compound	case	functional	remark	binding energy Eb of the titanium 2p3/2 level with respect to the vacuum level of the surface without adsorbates (calibrated to one measured line) [eV]
bare TiO2 anatase (101) surface	surface Ti atom (bonded to 5 O, and to F of the adsorbate; 0.6 Å below the adsorbate-free surface's top heavy atom) beside reacted ClF3 (split into ClF2 (on O) and F (on Ti)), surface coverage 0.86 nm⁻²	PBEsol ΔSCF on r2SCAN+rVV10 geometries	its lab check passed, but had no case like this; its calibration, in a metal, may not carry over; other products may be lower; less sure, as electrons probably drifted into a level that the hole pulls down; less sure for a transition metal in a compound	463.28